Q: What does r2SCAN-D4//ωB97X-D3(BJ) give for the gas-phase dissociation SiF3(NiPr2) → SiF2(NiPr2) + F (remark: not checked against measurements)?
A: The bond dissociation energy (BDE) at 0 K is 6.83 eV.

Task: estimate the B2GP-PLYP-D3(BJ)//ωB97X-D3(BJ) result for the gas-phase dissociation P(tBu) → P + tBu (remark: not checked against measurements).
Answer: bond dissociation energy (BDE) at 0 K 2.37 eV

Q: What does r2SCAN-D4//ωB97X-D3(BJ) give for the gas-phase dissociation SeCl(OEt) → SeCl + OEt (remark: not checked against measurements; a structure keeps a stray imaginary mode)?
A: The bond dissociation energy (BDE) at 0 K is 2.18 eV.

Q: What does B2GP-PLYP-D3(BJ)//ωB97X-D3(BJ) give for the gas-phase dissociation Zn(dmae)2 → Zn(dmae) + dmae (dmae: 2-dimethylaminoethoxo) (remark: not checked against measurements)?
A: The bond dissociation energy (BDE) at 0 K is 4.38 eV.

Q: What does PBE0-D3(BJ)//ωB97X-D3(BJ) give for the gas-phase dissociation CBr2 → CBr + Br (remark: not checked against measurements)?
A: The bond dissociation energy (BDE) at 0 K is 2.75 eV.

Q: What does CCSD(T)//ωB97X-D3(BJ) give for the gas-phase dissociation BCl2(PH3) → BCl2 + PH3 (remark: not checked against measurements)?
A: The bond dissociation energy (BDE) at 0 K is 0.80 eV.

Q: What does PBE0-D3(BJ)//ωB97X-D3(BJ) give for the gas-phase dissociation TaEt → Ta + C2H5 (remark: not checked against measurements; an atom's spin-orbit lowering may be too small)?
A: The bond dissociation energy (BDE) at 0 K is 2.34 eV.

Task: estimate the B2GP-PLYP-D3(BJ)//ωB97X-D3(BJ) result for the dissociation of gaseous BCl into B and Cl atoms (remark: not checked against measurements).
Answer: bond dissociation energy (BDE) at 0 K 5.13 eV

Task: estimate the B2GP-PLYP-D3(BJ)//ωB97X-D3(BJ) result for the gas-phase dissociation GeH3Ph → GeH2Ph + H (remark: not checked against measurements).
Answer: bond dissociation energy (BDE) at 0 K 3.47 eV

Q: What does PBE0-D3(BJ)//ωB97X-D3(BJ) give for the gas-phase dissociation Hhfac → CF3CCHC(O)CF3 + OH (parent molecule: hexafluoroacetylacetone (enol)) (remark: not checked against measurements)?
A: The bond dissociation energy (BDE) at 0 K is 5.17 eV.

Q: What does r2SCAN-D4//ωB97X-D3(BJ) give for the gas-phase dissociation NiCl2(NHMe2) → NiCl(NHMe2) + Cl (remark: not checked against measurements)?
A: The bond dissociation energy (BDE) at 0 K is 3.71 eV.

Task: estimate the r2SCAN-D4//ωB97X-D3(BJ) result for the gas-phase dissociation CH2=C=O → CO + CH2 (parent molecule: ketene) (remark: not checked against measurements).
Answer: bond dissociation energy (BDE) at 0 K 3.50 eV

Task: estimate the ωB97M-V//ωB97X-D3(BJ) result for the gas-phase dissociation InMe(OH) → In(OH) + CH3 (remark: not checked against measurements).
Answer: bond dissociation energy (BDE) at 0 K 0.66 eV

Q: What does ωB97M-V//ωB97X-D3(BJ) give for the reaction ScCl2Br(g) → ScClBr(g) + Cl(g) (remark: not checked against measurements; unsure, as CCSD(T) disagrees)?
A: The bond dissociation energy (BDE) at 0 K is 5.05 eV.

Task: estimate the ωB97M-V//ωB97X-D3(BJ) result for the dissociation of gaseous LuCl into Lu and Cl atoms (remark: not checked against measurements; includes a large, rough spin-orbit shift; an atom's spin-orbit lowering may be too small).
Answer: bond dissociation energy (BDE) at 0 K 5.64 eV

Q: What does PBE0-D3(BJ)//ωB97X-D3(BJ) give for the gas-phase dissociation Ru(CO)2(PMe3) → Ru(CO)(PMe3) + CO (remark: not checked against measurements; a ground state's spin is unsure)?
A: The bond dissociation energy (BDE) at 0 K is 2.04 eV.

Q: What does PBE0-D3(BJ)//ωB97X-D3(BJ) give for the CoCl2 + NH3 dissociation channel of the isolated CoCl2(NH3) molecule (remark: not checked against measurements)?
A: The bond dissociation energy (BDE) at 0 K is 1.12 eV.

Q: What does r2SCAN-D4//ωB97X-D3(BJ) give for the gas-phase dissociation WCl5(SMe2) → WCl4(SMe2) + Cl (remark: not checked against measurements)?
A: The bond dissociation energy (BDE) at 0 K is 2.83 eV.

Task: estimate the ωB97M-V//ωB97X-D3(BJ) result for the reaction TaF2Cl3(g) → TaF2Cl2(g) + Cl(g) (remark: not checked against measurements).
Answer: bond dissociation energy (BDE) at 0 K 3.94 eV

Q: What does ωB97M-V//ωB97X-D3(BJ) give for the reaction OsCl3(g) → OsCl2(g) + Cl(g) (remark: not checked against measurements)?
A: The bond dissociation energy (BDE) at 0 K is 2.94 eV.

Task: estimate the PBE0-D3(BJ)//ωB97X-D3(BJ) result for the reaction RhCl2Br(g) → RhCl2(g) + Br(g) (remark: not checked against measurements; a ground state's spin is unsure).
Answer: bond dissociation energy (BDE) at 0 K 1.58 eV

Q: What does ωB97M-V//ωB97X-D3(BJ) give for the gas-phase dissociation GeMe3(OAc) → GeMe2(OAc) + CH3 (remark: not checked against measurements)?
A: The bond dissociation energy (BDE) at 0 K is 3.49 eV.

Task: estimate the ωB97M-V//ωB97X-D3(BJ) result for the HfF(OH) + OH dissociation channel of the isolated HfF(OH)2 molecule (remark: not checked against measurements).
Answer: bond dissociation energy (BDE) at 0 K 5.36 eV

Q: What does r2SCAN-D4//ωB97X-D3(BJ) give for the gas-phase dissociation Al(EtCp)Me → Al(EtCp) + CH3 (remark: not checked against measurements)?
A: The bond dissociation energy (BDE) at 0 K is 1.15 eV.